Computed values

Calculations on Ca₂Au₃Zn₄Sn (No. 115) with r²SCAN yield a σ_abs/V for a small spherical nanoparticle in water at λ = 400–700 nm of 22 μm²/μm³ and a σ_abs/V for a small spherical nanoparticle in water at λ = 700–1350 nm of 4.1 μm²/μm³.
Calculations on MgRh₅In₄ (No. 123) with r²SCAN yield a Re ε_r at 633 nm wavelength of -1.2 and an ε″(633 nm) of 18.
Calculations on SrFe₄P₁₂ (No. 204) with r²SCAN yield a lightness in the CIE L*a*b* color space of 72, a CIELAB a* (+ red, − green) of -2, a CIE b* of -3 and a CIELAB chroma C* of 3.
Calculations on BaCrCoP₂ (No. 119) with r²SCAN yield an EFG tensor eigenvalue V_zz for P of 2.14 ×10²¹ V/m² and a phosphorus electric field gradient (EFG) asymmetry parameter of 0.79.
With r²SCAN+rVV10, we obtain for KScSiSe₄ (No. 11) a V/N of 26.1 Å3/atom.
With r²SCAN+rVV10, we obtain for C₅H₉NO₂PbS (No. 4) an elastic constant C44 of 8.0 GPa, an elastic constant C55 of 11.1 GPa, an elastic constant C66 of 10.7 GPa, an elastic constant C15 of -4.8 GPa, an elastic constant C25 of 3.1 GPa and an elastic constant C35 of -2.1 GPa.
With r²SCAN, we obtain for GdTl (No. 123) a compression modulus of 57 GPa.
With r²SCAN, we obtain for Pd4Ag3Zn2 (C2/m) a formation energy from the elements of -0.25 eV atom⁻¹.
With r²SCAN, we obtain for BaAg (No. 63) (remark: metallic, and in good metals electrons carry most of the heat) a Pugh's ratio B/G of 2.11, a longitudinal wave velocity of 2.59 km/s, a transverse wave speed c_T of 1.40 km/s, a Debye sound velocity v_D of 1.56 km/s, a characteristic Debye temperature Θ of 140 K and a minimal lattice thermal conductivity (k_min) of 0.27 W m-1 K-1.
Calculations on NaCeCu₂Cl₈ (No. 2) with r²SCAN+U yield a magnetic moment of 0.08 μB per atom.
With r²SCAN+U+rVV10, we obtain for TlCoAsCl₆ (No. 149) a V/N of 27.6 Å3/atom.
Calculations on SrBi₂S₄ (No. 62) with r²SCAN+rVV10 yield a m_h* along c of 0.77 m_0, an effective mass of holes in the b direction of 2.2 m_0 and a hole effective mass along the a axis of 2.7 m_0.
Calculations on Ca₂Ni₉O₁₃ (No. 12) with r²SCAN+U yield a J_s of 0.50 T and a P(E_F) of 99 %.
Calculations on BaHoAgSe₃ (No. 63) with r²SCAN+rVV10 yield a ΔE(VB1–VB2) of 0.01 eV.
With r²SCAN, we obtain for MgHf(SO4)3 (R3c) a ΔE(VB1–VB2) of 0.00 eV.
Calculations on Zr₃Fe₈Sn (No. 160) with r²SCAN yield a shear modulus G of 79.1 GPa, a Young's modulus E of 201 GPa, a ν of 0.27, a mass per unit volume of 7.84 g/cc, a bulk modulus of 145 GPa and an elastic anisotropy (universal index) of 0.17.
Calculations on Cs₃SrMn₂F₉ (No. 164) with r²SCAN+U yield a mean Bader atomic volume of cesium of 31.5 Å^3, a mean Bader atomic volume of strontium of 16.2 Å^3, a mean Bader atomic volume of manganese of 10.1 Å^3 and a mean Bader atomic volume of fluorine of 15.1 Å^3.
Calculations on Mg₄NiGa (No. 140) with r²SCAN yield an EFG tensor eigenvalue V_zz for Mg of 1.85 ×10²¹ V/m², a magnesium electric field gradient (EFG) asymmetry parameter of 0.52, a Mg quadrupolar coupling constant C_Q (absolute value) of 8.89 MHz, a highest ν_NQR(Mg) of 2.55 MHz, an EFG tensor eigenvalue V_zz for Ga of -2.42 ×10²¹ V/m² and a gallium electric field gradient (EFG) asymmetry parameter of 0.00.
Calculations on Ni₇GaGe₂ (No. 139) with r²SCAN yield a Ni–Ge nearest-neighbor distance of 2.32 Å, a Ni–Ga nearest-neighbor distance of 2.48 Å and a first-neighbor distance r(Ni–Ni) of 2.48 Å.
Calculations on NbW₂Mo (No. 216) with r²SCAN yield a mean Bader atomic volume of niobium of 13.7 Å^3, a mean Bader atomic volume of tungsten of 17.7 Å^3 and a mean Bader atomic volume of molybdenum of 15.9 Å^3.
With r²SCAN, we obtain for CaMgPtGa₂ (No. 44) a Ca 3d PDOS at E_F (states/eV/Ca atom) of 0.47, a Pt 5d PDOS at E_F (states/eV/Pt atom) of 0.28, a Ga 4s PDOS at E_F (states/eV/Ga atom) of 0.059 and a Ga 4p PDOS at E_F (states/eV/Ga atom) of 0.63.
Calculations on NaPdF₃ (No. 11) with r²SCAN shifted to the HSE06 gap yield a refractive index at 589 nm at 7° to the c axis of 1.70, a principal refractive index at 589 nm (axis close to the bc-plane normal) of 1.77 and a real part of the refractive index for E ∥ b at 589 nm of 1.89.
Calculations on BaCoAm₂S₅ (No. 140) with r²SCAN yield a Co–S nearest-neighbor distance of 2.23 Å, an Am–S nearest-neighbor distance of 2.78 Å and a Ba–S nearest-neighbor distance of 3.34 Å.
With r²SCAN shifted to the HSE06 gap, we obtain for NaAl(AsO₄)F (No. 15) a refractive index n at 42° from [100] (λ = 589 nm) of 1.63, a refractive index at 589 nm at 16° to the c axis of 1.65 and a real part of the refractive index for E ∥ b at 589 nm of 1.65. As measured, it has a refractive index of 1.673 (durangite, at 589 nm).